Computed values

double perovskite La<sub>2</sub>MgGeO<sub>6</sub>(11-20) surface, top layer O, then O and O, from the bulk band edges; r2SCAN meta-GGA; electron affinity (EA): 1.77 eV
Y<sub>3</sub>SbO<sub>7</sub>(110) surface (space group Cmcm, orthorhombic), top layer a half-occupied layer of O, then 3 O, from the bulk band edges; r2SCAN meta-GGA; electron affinity (EA): 3.23 eV